Simulation summary

- Al-substituted Hf site in an a-HfO2 layer stack contacted by Ti3AlC(001) electrodes, d = 2.9 Å from the electrode's outermost plane, interface 1, 1 Al + 5 O coordination, 7.2×10¹³ cm^-2: PBEsol (remark: one site in one model; includes a wider rearrangement of the stack; another form of the defect shifts it differently; the oxide holds a little charge at the Fermi level; only its sign was checked against measurements) shift of the electron barrier (positive if the effective work function rises) -0.16 eV
- nitrogen vacancy in an O-excess (5.2 nm⁻²) stack of amorphous HfO2 between TiN(111) electrodes, N = 8.6×10¹³ cm⁻², inside the electrode at 3.6 Å from interface 1, first shell of 6 Ti: HSE06 (remark: one site in one model; run without spin; only its sign was checked against measurements) shift of the electron barrier (positive if the effective work function rises) -0.02 eV
- interstitial O in a stack of monoclinic HfO2(010) between Mo(110) electrodes with 5.6 more O per nm², monoclinic HfO2 side of interface 1, 3.8 Å from the outer electrode plane, sheet density 9.4×10¹³ cm⁻²: r2SCAN (remark: one site in one model; the defect moves or rebonds away from this site; only its sign was checked against measurements) shift of the electron barrier (positive if the effective work function rises) 0.03 eV
- La on Hf's site in a stack of amorphous HfO2 and amorphous SiO2 between TiN(001) electrodes with 1.7 more O per nm², 2.9 Å off the electrode's outermost plane at interface 1 (with a-HfO2), site: 1 N + 6 O, 8.6×10¹³ per cm²: PBEsol (remark: one site in one model; includes a wider rearrangement of the stack; only its sign was checked against measurements) shift of the electron barrier (positive if the effective work function rises) -0.07 eV
- F on O's site in a stack of orthorhombic Hf0.5Zr0.5O2 between W(001) electrodes, 2.2 Å from the electrode's outer plane at interface 2, at a site bonded to 1 W + 2 Zr, 7.5×10¹³ per cm²: HSE06 (remark: one site in one model; includes a wider rearrangement of the stack; only its sign was checked against measurements) shift of the electron barrier (positive if the effective work function rises) 0.01 eV
- C substituting for O in amorphous HfO2 sandwiched between Ru(0001) electrodes, d = 1.3 Å from the electrode's outermost plane, interface 1, 3 Hf + 1 Ru coordination, 10.5×10¹³ cm^-2: PBEsol (remark: one site in one model; the defect moves or rebonds away from this site; includes another atom's leaving its site; includes a wider rearrangement of the stack; only its sign was checked against measurements) shift of the electron barrier (positive if the effective work function rises) 0.13 eV
- O on N's site in a stack of orthorhombic Hf0.5Zr0.5O2 between TiN(111) electrodes with 5.6 more O per nm², N = 6.3×10¹³ cm⁻², inside the electrode at 3.5 Å from interface 1, first shell of 6 Ti: HSE06 (remark: one site in one model; run without spin; only its sign was checked against measurements) shift of the electron barrier (positive if the effective work function rises) -0.02 eV
- O interstitial in an electrode/dielectric/electrode stack of (001)-oriented monoclinic HfO2 between TaN(001), 1.9 Å from the terminating plane of the electrode at interface 1, density per area 7.5×10¹³ cm⁻²: r2SCAN (remark: one site in one model; the defect moves or rebonds away from this site; only its sign was checked against measurements) shift of the electron barrier (positive if the effective work function rises) 0.02 eV
- oxygen vacancy in a stack of (001)-oriented monoclinic HfO2 between two TaC(001) electrodes, d = 2.1 Å from the electrode's outermost plane, interface 1, 2 Hf + 1 Ta coordination, 7.5×10¹³ cm^-2: HSE06 (remark: one site in one model; includes another atom's leaving its site; only its sign was checked against measurements) shift of the electron barrier (positive if the effective work function rises) 0.00 eV
- oxygen vacancy in TiN(001)/a-Al2O3/TiN(001) stack with oxygen content raised by 5.2 atoms per nm², in amorphous Al2O3, 3.9 Å from the outermost electrode layer at interface 1, site with 3 Al nearest neighbours, areal density 8.6×10¹³ cm⁻²: LAK (remark: one site in one model; only its sign was checked against measurements) shift of the electron barrier (positive if the effective work function rises) -0.57 eV
- interstitial O in an Mo(110)-electroded amorphous Al2O3 stack with an areal O excess of 6.2 nm⁻², 1.1 Å from the terminating plane of the electrode at interface 2, density per area 8.9×10¹³ cm⁻²: LAK (remark: one site in one model; only its sign was checked against measurements) shift of the electron barrier (positive if the effective work function rises) 0.44 eV
- Cl on N's site in a stack of monoclinic ZrO2(010) between TiN(001) electrodes with 5.5 more O per nm², in the electrode's outer plane at interface 1, at a site bonded to 5 Ti, 9.2×10¹³ per cm²: HSE06 (remark: one site in one model; includes a wider rearrangement of the stack; another form of the defect shifts it differently; only its sign was checked against measurements) shift of the electron barrier (positive if the effective work function rises) -0.05 eV
- Cl on O's site in a stack of amorphous HfO2 between W(110) electrodes with 6.2 more O per nm², 1.6 Å from the electrode's outer plane at interface 1, at a site bonded to 1 Hf + 2 W, 8.8×10¹³ per cm²: r2SCAN (remark: one site in one model; includes a wider rearrangement of the stack; only its sign was checked against measurements) shift of the electron barrier (positive if the effective work function rises) -0.11 eV
- interstitial F in a stack of a-SiO2 between Mo(110) electrodes, O-enriched by 1.8 per nm², 1.7 Å from the terminating plane of the electrode at interface 1, density per area 8.9×10¹³ cm⁻²: PBEsol (remark: one site in one model; includes a wider rearrangement of the stack; only its sign was checked against measurements) shift of the electron barrier (positive if the effective work function rises) 0.01 eV
- oxygen vacancy in a TiN(001)/a-Ta2O5/TiN(001) electrode stack, d = 2.1 Å from the electrode's outermost plane, interface 2, 2 Ta + 1 Ti coordination, 8.6×10¹³ cm^-2: PBEsol (remark: one site in one model; the oxide holds a little charge at the Fermi level; only its sign was checked against measurements) shift of the electron barrier (positive if the effective work function rises) -0.06 eV
- interstitial H in a stack of a-Al2O3 between W(110) electrodes, O-enriched by 6.2 per nm², 1.2 Å from the terminating plane of the electrode at interface 1, density per area 8.8×10¹³ cm⁻²: HSE06 (remark: one site in one model; only its sign was checked against measurements) shift of the electron barrier (positive if the effective work function rises) 0.01 eV